Simulation summary

formula; case; method; remark; QTAIM charge of Br in the presence of the core hole, including the hole's charge [e]; increase in the adsorbate's Bader electron population with the core hole (an overestimate of the charge transfer)
clean Ir(111); Br atom (bonded to Si) of intact adsorbed SiBr4, coverage 0.98 per nm²; r2SCAN on r2SCAN+rVV10 geometries; "at best metastable, as a reacted form is lower; a charge-transfer final state, so the main line may lie higher"; -0.01; 0.78